| formula | space group | system | theory | result | experiment |
|---|---|---|---|---|---|
| RuIrO4 | P-42_1m | -3% (110) biaxial strain | r2SCAN | lattice constant a 4.464 Å; lattice constant c 6.107 Å; density 9.761 g/cm³; mean distance to the nearest neighbour 1.921 Å; shortest distance from O to its first shell of neighbours 1.878 Å; longest distance from O to its first shell of neighbours 1.994 Å | - |
| Sr2TiSnO6 | P4/mmm | pressurized to 7.5 GPa | PBEsol | lattice constant a 5.548 Å; lattice constant c 3.939 Å; density 5.995 g/cm³; mean distance to the nearest neighbour 2.102 Å; shortest distance from O to its first shell of neighbours 1.912 Å; longest distance from O to its first shell of neighbours 2.012 Å | - |
| Sb2Se2Te | R-3m | +2% (0001) biaxial strain | PBE+D3(BJ) | lattice constant a 4.191 Å; lattice constant c 27.95 Å; density 6.200 g/cm³; mean distance to the nearest neighbour 2.899 Å; shortest distance from Te to its first shell of neighbours 3.148 Å; longest distance from Te to its first shell of neighbours 3.148 Å | unstrained Sb2Se2Te (tetradymite type, R-3m): a = 4.105 Å |
| NbW2Ge3Si3 | I4mm | - | r2SCAN | lattice constant a 3.285 Å; lattice constant c 24.35 Å; density 9.640 g/cm³; mean distance to the nearest neighbour 2.652 Å; shortest distance from W to its first shell of neighbours 2.646 Å; longest distance from W to its first shell of neighbours 2.757 Å | - |
| Ti2N2O | Cmc2_1 | uniaxial strain ε = -3% along [100] | PBE | lattice constant a 9.790 Å; lattice constant b 6.148 Å; lattice constant c 5.520 Å; density 2.794 g/cm³; mean distance to the nearest neighbour 1.851 Å; shortest distance from N to its first shell of neighbours 1.909 Å | - |
| AgLiTaNbO6 | R3 | uniaxial strain ε = -2% along [0001] | PBE | lattice constant a 5.460 Å; lattice constant c 13.78 Å; density 6.787 g/cm³; mean distance to the nearest neighbour 1.985 Å; shortest distance from Li to its first shell of neighbours 2.179 Å; longest distance from Li to its first shell of neighbours 2.314 Å | - |
| Hf2TiGeO8 | P2 | uniaxial strain ε = +0.75% along [001] | r2SCAN | lattice constant a 5.426 Å; lattice constant b 5.433 Å; lattice constant c 5.733 Å; density 6.758 g/cm³; mean distance to the nearest neighbour 1.927 Å; shortest distance from Hf to its first shell of neighbours 2.032 Å | - |
| Y3Sc2AlN6 | Cm | +1.6% (100) biaxial strain | r2SCAN | lattice constant a 14.49 Å; lattice constant b 3.311 Å; lattice constant c 6.637 Å; density 5.003 g/cm³; mean distance to the nearest neighbour 2.232 Å; shortest distance from Sc to its first shell of neighbours 2.209 Å | - |
| Al2SeS | P-6m2 | -0.75% (0001) biaxial strain | PBE+D3(BJ) | lattice constant a 3.610 Å; lattice constant c 16.09 Å; density 3.018 g/cm³; mean distance to the nearest neighbour 2.374 Å; shortest distance from Al to its first shell of neighbours 2.329 Å; longest distance from Al to its first shell of neighbours 2.571 Å | - |
| BaPbPI | Pmm2 | pressurized to 1 GPa | PBE | lattice constant a 4.303 Å; lattice constant b 5.136 Å; lattice constant c 8.343 Å; density 4.524 g/cm³; mean distance to the nearest neighbour 2.963 Å; shortest distance from P to its first shell of neighbours 2.726 Å | - |
| Y4MnFe2B6 | R-3m | - | PBE | lattice constant a 5.347 Å; lattice constant c 22.15 Å | - |
| Ga3AlN2P2 | P3m1 | - | PBEsol | lattice constant a 3.480 Å; lattice constant c 11.64 Å; density 4.433 g/cm³; mean distance to the nearest neighbour 2.061 Å | - |